DFT results

PET-MAD-S 1.6 (machine-learned potential) predicts that SnGeSSe (R3m, no. 160) (remark: doubtful: it relaxed to a cell whose proportions differ from the given one's by over 8%) has an elastic tensor component C44 of 28.44 GPa, a Voigt-Reuss-Hill Poisson ratio ν_VRH of 0.245, a longitudinal sound speed in the polycrystalline material of 3.100 km s⁻¹, a polycrystalline shear wave velocity of 1.802 km s⁻¹ and a θ_D^el of 203.5 K. MACE-MPA-0 (machine-learned potential) gives NiPdCo (I4mm, no. 107) an elastic tensor component C44 of 119.0 GPa, a Voigt-Reuss-Hill Poisson ratio ν_VRH of 0.296, a longitudinal sound speed in the polycrystalline material of 5.542 km s⁻¹, a polycrystalline shear wave velocity of 2.982 km s⁻¹ and a θ_D^el of 426.2 K.